Calculated properties

Na$_{2}$SrThBr$_{8}$ (P2/m, monoclinic) / r2SCAN+rVV10 / effective mass of holes at an angle of 8° to [101]: 3.6 m_0 / effective mass of holes at an angle of 6° to [10−1]: 16 m_0
Ta$_{3}$SBr$_{4}$Cl$_{3}$ (P3m1, trigonal) / r2SCAN+rVV10 / effective hole mass parallel to the ab plane: 7.0 m_0 / c-axis hole effective mass: 11 m_0
ZnInF$_{5}$ (C2/c, monoclinic) / r²SCAN / effective mass of holes at 5° to the c-axis: 1.4 m_0 / hole mass 5° off the bc-plane normal: 2.5 m_0 / hole mass along the b-axis: 10 m_0
PbScInBr6 (P312) / r2SCAN+rVV10 / effective hole mass parallel to the ab plane: 1.3 m_0 / c-axis hole effective mass: 13 m_0